{"compound": "Sn2GeSi", "space_group": "R-3m", "method": "PET-OMat-S (machine-learned potential)", "remark": "without LO-TO splitting", "top optical phonon [cm⁻¹]": 346}
{"compound": "Pd₇Ge₄", "space_group": "Imm2", "method": "MACE-MPA-0 (machine-learned potential)", "remark": "without LO-TO splitting", "top optical phonon [cm⁻¹]": 226}
{"compound": "Mn₄Fe₃Al", "space_group": "Immm", "method": "MACE-MPA-0 (machine-learned potential)", "remark": "without LO-TO splitting", "top optical phonon [cm⁻¹]": 338}
{"compound": "RhIn2", "space_group": "Fm-3m", "method": "PET-OMat-S (machine-learned potential)", "remark": "without LO-TO splitting", "top optical phonon [cm⁻¹]": 154}